DFT-PBEsol run on rhombohedral ordered Sn1.5GeSi0.5N4 (R3m), uniaxial strain ε = +0.5% along [1-100] finished: hole effective mass mh* harmonically averaged over directions = 0.643 m₀, E_strain = 0.232 meV/atom, uniaxial stress (tension positive) = 1.773 GPa
GFN1-xTB (tight binding) run on brookite TiO2 (Pbca), (001)-plane biaxial strain: +1.5% finished: hole effective mass mh* harmonically averaged over directions = 3.138 m₀, E_strain = 3.657 meV/atom, half-trace of the in-plane stress tensor (compression negative) = 3.977 GPa; vs expt.: unstrained TiO2 (anatase, I41/amd): hole mass 0.8 m_e
DFT-PBEsol run on hexagonal PbCdSe2 (P6_3mc), uniaxial strain ε = -4.5% along [11-20] finished: hole effective mass mh* harmonically averaged over directions = 0.256 m₀, E_strain = 6.263 meV/atom, uniaxial stress (tension positive) = -1.496 GPa
rVV10 run on C10H8N2 (P21/c), at 4.5 GPa finished: hole effective mass mh* harmonically averaged over directions = 2.172 m₀
DFT (LDA) run on rhombohedral BiN9 (R-3) finished: hole effective mass mh* harmonically averaged over directions = 2.358 m₀
DFT-PBEsol run on orthorhombic Ca2SnO4 (Pnma) finished: hole effective mass mh* harmonically averaged over directions = 1.177 m₀
DFT-PBEsol run on BaCa5O6 (C2/m), -1.5% biaxial strain in the (001) plane (remark: doubtful) finished: hole effective mass mh* harmonically averaged over directions = 1.186 m₀
DFT-r2SCAN run on hexagonal MgWN2 (P6_3/mmc), (0001)-plane biaxial strain: +2% finished: hole effective mass mh* harmonically averaged over directions = 0.359 m₀, E_strain = 17.55 meV/atom, half-trace of the in-plane stress tensor (compression negative) = 14.19 GPa
DFT (LDA) run on hexagonal SrPtO3 (P6_322) finished: hole effective mass mh* harmonically averaged over directions = 2.074 m₀
DFT-PBEsol run on cubic RbTaO3 (remark: doubtful) finished: hole effective mass mh* harmonically averaged over directions = 1.408 m₀
DFT-r2SCAN run on tetragonal Ca3Hf2S7 (I4/mmm) finished: hole effective mass mh* harmonically averaged over directions = 0.667 m₀
AM05 run on Rb2BaPb2Te4 (C2/m) finished: hole effective mass mh* harmonically averaged over directions = 0.999 m₀